Calculated properties

Crystal & Space group & Case & Theory & Remark & Result \\
\hline
CaAg4P2 & P42/mnm & - & PBEsol & without LO-TO splitting & highest optical phonon frequency at Γ 303 cm^-1 \\
C3 Si1 Ti1 W1 & P3m1 & (11-20)-oriented surface, 9.5 Å film & mBEEF & - & theoretical VBM–CBM gap 0.00 eV \\
Ba1 La1 Ni1 O6 Ru1 & I-4 & (100)-oriented surface, 11.1 Å film & r2SCAN+rVV10 & - & theoretical VBM–CBM gap 0.72 eV \\
Cr1 Fr1 Se2 & R3m & - & PBEsol & - & lowest ω$_{opt}$(Γ) (< 0 if imaginary) 54.09 cm^-1 \\
Hf1 Mg3 Sc4 & P4/mmm & neutral scandium antisite on the magnesium site (site 1 of 2), 32-atom cell, from the pure elements & HSE06 & doubtful: it includes the strain energy of another functional's geometry & formation energy E$_{f}$ 0.34 eV \\
Ge11 Si1 & P-4m2 & neutral silicon antisite on the germanium site (site 3 of 6), 24-atom cell & HSEsol & - & theoretical maximum bandgap in the neighbourhood of the Fermi energy 0.749 eV; theoretical E$_{LUMO}$ − E$_{HOMO}$ 0.749 eV \\
Ge2 La1 Ni2 Zr1 & P-3m1 & (11-20)-oriented surface, 6.3 Å film & vdW-DF-C09 & - & DOS near E$_{F}$ (about ±0.2 eV) 1.014 states/eV per atom \\
Mg2LaPt & Cmcm & (010) surface, 15.5 Å film & rev-vdW-DF2 & - & electron work function 2.74 eV \\
TaNb4Mo5 & P4/mmm & (110) surface, 4.5 Å film & HSE06 & doubtful: it includes the strain energy of another functional's geometry & surface energy per unit area 2.94 J/m2 \\
O3 Sn2 & R-3 & - & r2SCAN+rVV10 & - & theoretical VBM–CBM gap 2.65 eV \\
Rh2 Sc3 & - & film, in (0001) orientation,, about 11 Å thick, with Lu for the outermost Sc & PBEsol & - & average nearest-neighbor distance ⟨d$_{NN}$⟩ 2.730 angstrom; z$_{max}$ − z$_{min}$ of the atomic positions 9.403 angstrom; d$_{NN}$ between a substituted site and the rest of the film 2.799 angstrom \\
Be1 P4 Si2 Zn1 & I-4 & - & HSE06 & - & theoretical maximum bandgap in the neighbourhood of the Fermi energy 2.009 eV; theoretical E$_{LUMO}$ − E$_{HOMO}$ 2.009 eV \\
O5 Ta2 & Pbam & neutral oxygen-site vacancy (site 3 of 3), 28-atom cell, O-rich & LDA & doubtful: it includes the strain energy of another functional's geometry & formation energy E$_{f}$ 6.80 eV \\
SrLaGa2 & P21/m & (010) surface, 8.7 Å film & HSE06 & doubtful: it includes the strain energy of another functional's geometry & surface energy per unit area 0.88 J/m2 \\
Be2Ru & P63/mmc & neutral Ru-on-Be antisite (site 1 of 2), 36-atom cell, Be-rich & PBEsol & - & formation energy E$_{f}$ 2.95 eV \\
Ag2 Mg1 S4 Si1 & I-42m & neutral silver antisite on the magnesium site, 32-atom cell & r2SCAN & - & average outward movement of the atoms coordinating the defect site 0.026 angstrom; largest atomic shift in the host crystal 0.028 angstrom \\